[r2SCAN molecular dynamics] InGaZnO4, lattice O atom given an initial recoil energy, layered, Ga/Zn-ordered structure, axes b < a < c, bonded to 2 Ga and 2 Zn, 182-atom cell at 0 K, kicked along [0.73 1 0.09], 38° from pointing at a bonded neighbour, on a line that passes 0.5 Å from the O atom 3.2 Å ahead, one trajectory after a recoil of 15.7 eV (remark: may be off, as a trajectory didn't conserve energy well): PKA kinetic energy at t = 2.45 fs = 14.61 eV, PKA kinetic energy at t = 4.09 fs = 12.60 eV, PKA kinetic energy at t = 5.77 fs = 10.18 eV, PKA kinetic energy at t = 8.52 fs = 9.11 eV, PKA kinetic energy at t = 12.66 fs = 9.44 eV, PKA kinetic energy at t = 19.04 fs = 5.63 eV
[r2SCAN molecular dynamics] HfO2, recoiling Hf atom, monoclinic baddeleyite structure, axes a < b < c, β = 99°, bonded to 7 O, 192-atom cell at 0 K, kicked along [-1 0.71 -0.52], 22° from pointing at a bonded neighbour, on a line that passes 0.8 Å from the O atom 4.9 Å ahead, one trajectory after a recoil of 32.6 eV: PKA kinetic energy at t = 92.64 fs = 1.24 eV, PKA kinetic energy at t = 139.06 fs = 0.26 eV, PKA kinetic energy at t = 205.8 fs = 0.16 eV, PKA kinetic energy at t = 310.79 fs = 1.01 eV, PKA kinetic energy at t = 464.54 fs = 1.41 eV, PKA kinetic energy at t = 697.03 fs = 0.02 eV
[r2SCAN molecular dynamics] InGaAs2, lattice In atom given an initial recoil energy, CuAu-ordered zinc blende structure, bonded to 4 As, 144-atom cell at 0 K, kicked along [0.59 -0.24 1], 47° from pointing at a bonded neighbour, on a line that passes 1.1 Å from the As atom 4.7 Å ahead, one trajectory after a recoil of 13.1 eV: PKA kinetic energy at t = 76.1 fs = 2.98 eV, PKA kinetic energy at t = 111.08 fs = 0.76 eV, PKA kinetic energy at t = 169.88 fs = 0.33 eV, PKA kinetic energy at t = 252.38 fs = 0.24 eV, PKA kinetic energy at t = 376.92 fs = 0.19 eV, PKA kinetic energy at t = 556.92 fs = 0.08 eV
[r2SCAN molecular dynamics] Sb2Te3, lattice Te atom given an initial recoil energy, tetradymite structure, bonded to 6 Sb, 140-atom cell at 0 K, at r2SCAN+rVV10's lattice, kicked along [0.61 -1 0.39 -0.08], 37° from pointing at a bonded neighbour, on a line that passes 1.6 Å from the Te atom 4.0 Å ahead, one trajectory after a recoil of 20.6 eV: PKA kinetic energy at t = 884.64 fs = 0.34 eV, PKA kinetic energy at t = 1319.64 fs = 0.51 eV
[r2SCAN molecular dynamics] cubic GaP in F-43m, lattice Ga atom given an initial recoil energy, bonded to 4 P, 144-atom cell at 0 K, kicked about 3° off [110], 38° from pointing at a bonded neighbour, on a line that passes 0.2 Å from the Ga atom 3.9 Å ahead, one trajectory after a recoil of 14.3 eV: PKA kinetic energy at t = 6.61 fs = 13.37 eV, PKA kinetic energy at t = 8.46 fs = 12.78 eV, PKA kinetic energy at t = 12.3 fs = 11.26 eV, PKA kinetic energy at t = 18.58 fs = 9.01 eV, PKA kinetic energy at t = 25.54 fs = 7.63 eV, PKA kinetic energy at t = 38.59 fs = 5.27 eV
[r2SCAN molecular dynamics] WSe2, lattice W atom given an initial recoil energy, 2H polytype, bonded to 6 Se, 150-atom cell at 0 K, at r2SCAN+rVV10's lattice, kicked about 3° off the line of one of its bonds, towards that neighbour, 3° from pointing at a bonded neighbour, 131° from the c axis, on a line that passes 0.1 Å from the Se atom 2.5 Å ahead, one trajectory after a recoil of 17.2 eV: PKA kinetic energy at t = 10.64 fs = 14.53 eV, PKA kinetic energy at t = 13.53 fs = 12.77 eV, PKA kinetic energy at t = 19.99 fs = 7.76 eV, PKA kinetic energy at t = 30.05 fs = 2.43 eV, PKA kinetic energy at t = 41.95 fs = 1.04 eV, PKA kinetic energy at t = 63.19 fs = 0.67 eV
[r2SCAN molecular dynamics] AlF3, lattice F atom given an initial recoil energy, α-AlF3 structure, bonded to 2 Al, 176-atom cell at 0 K, kicked about 3° off [11-20], 39° from pointing at a bonded neighbour, on a line that passes 0.2 Å from the F atom 4.8 Å ahead, one trajectory after a recoil of 22.6 eV: PKA kinetic energy at t = 2.97 fs = 20.75 eV, PKA kinetic energy at t = 4.46 fs = 18.14 eV, PKA kinetic energy at t = 6 fs = 15.03 eV, PKA kinetic energy at t = 9.4 fs = 10.28 eV, PKA kinetic energy at t = 13.51 fs = 7.03 eV, PKA kinetic energy at t = 19.87 fs = 5.43 eV
[r2SCAN molecular dynamics] SiC in P63mc, recoiling C atom, 4H polytype, on one of the polytype's inequivalent sites, bonded to 4 Si, 192-atom cell at 0 K, kicked about 3° off [10-10], 59° from pointing at a bonded neighbour, on a line that passes 0.7 Å from the Si atom 3.5 Å ahead, one trajectory after a recoil of 32.6 eV: PKA kinetic energy at t = 270.34 fs = 0.12 eV
[r2SCAN molecular dynamics] Si2N2O, lattice Si atom given an initial recoil energy, sinoite structure, axes c < b < a, bonded to 3 N and 1 O, 200-atom cell at 0 K, kicked about 3° off the line of one of its bonds, towards that neighbour, 3° from pointing at a bonded neighbour, 97° from the c axis, on a line that passes 0.1 Å from the O atom 1.6 Å ahead, one trajectory after a recoil of 32.6 eV: PKA kinetic energy at t = 3.76 fs = 18.63 eV, PKA kinetic energy at t = 5.34 fs = 7.23 eV, PKA kinetic energy at t = 7.78 fs = 1.12 eV, PKA kinetic energy at t = 10.8 fs = 0.24 eV, PKA kinetic energy at t = 16.1 fs = 0.08 eV, PKA kinetic energy at t = 24.28 fs = 0.48 eV